Calculated properties

According to derived from AMSET without the carriers' screening of phonons (r2SCAN's bands fitted to HSE06's, with spin-orbit coupling), and from the phonons' Boltzmann equation (r2SCAN+rVV10), Cd3ZnSe4 (space group P-43m) has a peak figure of merit with electrons at 900 K for the lattice scaled from 300 K of 0.285.
According to r2SCAN, Ti6Sn2N (space group P-3m1) has a ratio of the second-greatest to the greatest of the three principal plasma energies of 0.60, a share of sunlight that a flat surface absorbs of 46 %, a transmittance of daylight through a film 200 nm thick of 0.00 %, a plasmonic quality −ε1/ε2 at 555 nm of 0.00, a reflectance at 555 nm of 46 % and a contrast of the reflectance between polarisations at 555 nm of 10 points.
According to phonons at Γ and the response to a field (r2SCAN+rVV10), Sr5As2P6 (space group C2/m) (temperature: 600, bands: hse06, carriers: holes, doping: 19) has a static permittivity, as AMSET was given it of 16.2 and a polar phonon's effective energy of 27 meV.
According to r2SCAN, ZnBeTe2 (space group I-42d) (temperature: 300) has a lattice thermal conductivity along c at 300 K by the Boltzmann equation in r2SCAN of 15.08 W/(m K).
According to r2SCAN, La9Co2Pb3 (space group P-3m1) has a net magnetic moment of 0.00 μB per atom.
According to HSE06, La2O2(O2) (space group C2/m) has a lattice thermal conductivity in its best direction at 300 K by the Boltzmann equation in HSE06 of 9.19 W/(m K) and a rise in the lattice thermal conductivity in HSE06 at 300 K with one isotope of each element of 0.03 %.
According to r2SCAN, harmonic, LiErS2 (space group R-3m) (element: Li) has a root-mean-square displacement of Li along one axis at 298 K by r2SCAN of 0.187 Å.
According to HSE06, KAg2SbS4 (space group I-42m) (remark: relaxed again to a c axis 8% longer than its try's, with a line 90% as strong at 215 cm⁻¹) has a frequency of the strongest infrared line in HSE06 of 383 cm⁻¹.
At the r2SCAN level, Mn3Al5 (space group P4/mmm) (no spin) shows a density of 4.89 g/cm³, a cohesive energy of 3.46 eV/atom and a states at Fermi level of 1.63 per eV per atom.
At the r2SCAN level, the (110) facet of PbLa2Te4 (space group I-42d) shows a surface energy of 0.42 J/m².
At the r2SCAN level, the (11-20) surface of KOsF6 (space group R-3) shows a surface energy of 0.12 J/m².
At the r2SCAN+rVV10 level, the (101) facet of LaNb7O12 (space group P21/c) shows a surface energy of 1.80 J/m².